According to RPBE//rev-vdW-DF2, the reaction SiH2OC(CF3)(CHC(CF3)(O))* → SiHOC(CF3)(CHC(CF3)(O))* + H* on Ru(0001) (remark: not checked against measurements) has a reaction energy (each species adsorbed separately) of -0.04 eV. According to HSE06-D3(BJ)//r2SCAN+rVV10, the etch step F2(g) → F (on a further Si) + F (on its neighbour Si), with the surface's Si-Si and Ge-Si parted (the first reaction of F2 near the Ge-Si back bond of (*Si)2(*SiH)GeH) on Si0.5Ge0.5(100) 2×1 with a single H bonded to each dimer atom (initial bond lengths at one Si site: Si–Si 2.36, 2.36, 2.39 Å, Si–Ge 2.41 Å, cell area 1.22 nm²) (remark: not checked against measurements; one random arrangement of the alloy) has a reaction energy (from the separated reactants to the product) of -5.10 eV. At the optB88-vdW//rev-vdW-DF2 level, SiH4(ads) → SiH3(ads) + H(ads) on tetragonal MoSi2(110) (Mo/Si termination) (remark: not checked against measurements) shows a reaction energy (each species adsorbed separately) of -0.03 eV. According to HSE06-D3(BJ)//r2SCAN+rVV10, the reaction O-H* + MoCp2H2 → O-MoH2(C5H5)* + CpH (MoCp2H2 = bis(cyclopentadienyl)dihydridomolybdenum) at a full inhibitor layer of acetic acid (bound by AcOH + OH* → C2H3O2* + H2O; 5.4 per nm²), less one molecule per cell, on a-Al2O3 with an OH site density of 7.2 sites/nm² (1.11 nm² surface unit cell) (remark: not checked against measurements; one patch of a glass that a learned potential made; the reference layer relaxed to a lower form; the separated products may be too high; the slab has a lower form) has a reaction energy (from the separated reactants to the separated products) of 1.63 eV. At the RPBE//rev-vdW-DF2 level, the elementary step Ta(NH3)Br* → Ta(HBr)(NH2)* on the N termination of ε-TaN(10-11) (remark: this method puts whole depositions too far uphill) shows a reaction energy (each species adsorbed separately) of 1.61 eV. At the optB88-vdW//rev-vdW-DF2 level, the reaction Rh(acac)* → Rh(CH3C(O)CC(CH3)O)* + H* on Al/Rh-terminated RhAl(110) (acac: acetylacetonate) (remark: this method puts whole depositions too far uphill) shows a reaction energy (each species adsorbed separately) of 0.12 eV. At the rev-vdW-DF2 level, the reaction Al(C2H5)I2* → Al(C2H5)I* + I* on Al-terminated θ-CuAl2(001) (remark: this method puts whole depositions too far uphill) shows a reaction energy (each species adsorbed separately) of 0.07 eV. At the r2SCAN+rVV10//rev-vdW-DF2 level, the AlH3F + TaF4 → TaHF4 + AlH2F reaction with all species adsorbed on Al-terminated Al3Ta(110) (remark: this method puts whole depositions too far uphill) shows a reaction energy (each species adsorbed separately) of -0.28 eV. At the RPBE//rev-vdW-DF2 level, the decomposition step of surface-bound cyclic CH(O)CHCHCHCH to cyclic CCHCH(O)CHCH plus adsorbed H on Ir(211) (remark: not checked against measurements) shows a reaction energy (each species adsorbed separately) of 0.50 eV. According to optB88-vdW//rev-vdW-DF2, the elementary step AlH(CH3)2Cl* + TiCl3* → Ti(CH3)Cl3* + AlH(CH3)Cl* on the Al-terminated (110) surface of γ-TiAl (remark: this method puts whole depositions too far uphill; a bond is so stretched that an adsorbate may be little more than its pieces) has a reaction energy (each species adsorbed separately) of -0.48 eV. At the optB88-vdW//rev-vdW-DF2 level, the reaction HI* → H* + I* on Mo/N-terminated β-Mo2N(001) (remark: not checked against measurements) shows a reaction energy (each species adsorbed separately) of -2.29 eV. According to optB88-vdW//rev-vdW-DF2, the reaction Al(acac)(CH3)2* → Al(CH3)2* + acac* on Mo(110) (acac: acetylacetonate) (remark: this method puts whole depositions too far uphill) has a reaction energy (each species adsorbed separately) of 0.38 eV. According to RPBE//rev-vdW-DF2, the reaction NH2* + O* → NH* + OH* on Ni-terminated δ-Ni2Si(100) (axes b < a < c) (remark: not checked against measurements) has a reaction energy (each species adsorbed separately) of 0.52 eV. According to r2SCAN+rVV10//rev-vdW-DF2, the elementary step CCHC* + * → CHC* + C* on Ni(111) (remark: not checked against measurements) has a reaction energy (each species adsorbed separately) of 0.21 eV. At the RPBE//rev-vdW-DF2 level, the reaction Al(N(CH3)2)3* + ScCl3* → Al(N(CH3)2)3Cl* + ScCl2* on Al/Sc-terminated Al3Sc(111) (remark: this method puts whole depositions too far uphill) shows a reaction energy (each species adsorbed separately) of 0.97 eV. At the RPBE//rev-vdW-DF2 level, the reaction Al(CH3)2(Cp)* → Al(CH3)2* + (Cp)* on Al-terminated RuAl(100) (remark: this method puts whole depositions too far uphill) shows a reaction energy (each species adsorbed separately) of -0.16 eV.